Computed values

substitutional fluorine impurity (F_O) in low-density (5.24 g cm⁻³) amorphous InGaZnO4, mean over sites; r2SCAN (remark: a learned potential made the glass; not checked against measurements); Fermi level, counted upwards from the conduction band minimum, at which the ion takes two electrons and parts into a neutral O vacancy and a distant ion (charge +1) 0.60 eV
F dopant at the O site of amorphous In-Ga-O with cation ratio In:Ga = 1:1, at an O site originally bonded to Ga at 1.84 Å, Ga at 1.84 Å, In at 2.18 Å; HSE06 (relaxed in HSE06) (remark: a learned potential made the glass; not checked against measurements; one site in one model; includes a lasting rearrangement of the glass); Fermi level, counted upwards from the conduction band minimum, at which the ion takes two electrons and parts into a neutral O vacancy and a distant ion (charge +1) 0.59 eV
Cl dopant at the O site of amorphous In-Zn-O with cation ratio In:Zn = 1:3, at an O site originally bonded to Zn at 1.92 Å, Zn at 2.15 Å, In at 2.17 Å, In at 2.43 Å; DD-PBE0 (remark: a learned potential made the glass; not checked against measurements; one site in one model; includes a lasting rearrangement of the glass); Fermi level, counted upwards from the conduction band minimum, at which the ion takes two electrons and parts into a neutral O vacancy and a distant ion (charge +1) 0.55 eV
Cl on O's site in amorphous In-Ga-Zn oxide (In:Ga:Zn = 10:1:1), at an O site originally bonded to In at 2.01 Å, In at 2.12 Å, In at 2.14 Å; DD-PBE0 (remark: a learned potential made the glass; not checked against measurements; one site in one model; includes a lasting rearrangement of the glass); Fermi level, counted upwards from the conduction band minimum, at which the ion takes two electrons and parts into a neutral O vacancy and a distant ion (charge +1) 0.22 eV